With r²SCAN+rVV10, we obtain for InAs2O6 (space group P-31m, no. 162) a volume of 11.1 Å³/atom. With DFT (r2SCAN), we obtain for the WRh(100) surface (space group P4/mmm, no. 123) a work function of 4.21 eV. Calculations on Na2MgH4 (space group I4/mmm, no. 139) (wavelength: 248, thickness: 2000, diameter: 50, bias: 3, gap: HSE06, bands: semilocal) with HSE06, without spin-orbit coupling yield a computed band gap in the photodiode of 4.53 eV. Calculations on the (001) surface of FeNi2 (space group I41/amd) with DFT (r2SCAN) yield a surface energy of 2.44 J/m2. Calculations on G-phase MnAl12 with DFT (r2SCAN) yield a bulk modulus of 82 GPa. Calculations on Mn2MoGe (space group I4/mmm) with r²SCAN+rVV10 yield a formation energy of -0.07 eV/atom. Calculations on 2H-SiC (space group P63mc) (carriers: electrons, per-atom: 0.05) with DFT (r2SCAN) yield a superconducting temperature with 0.05 electrons per atom in r2SCAN of 0.7 K, a superconducting temperature by anisotropic theory with 0.05 electrons per atom in r2SCAN of 0.9 K, an electron-phonon coupling λ with 0.05 electrons per atom in r2SCAN of 0.34 and a logarithmic mean energy of the phonons that couple with 0.05 electrons per atom in r2SCAN of 49.8 meV. Experimentally, SiC (phase not stated) has a superconducting temperature of 1.5 K (heavily aluminium-doped). With r²SCAN+rVV10, we obtain for TmIrTe (space group F-43m, no. 216) (remark: 4f moments left out) a magnetic moment of 0.00 μB/atom.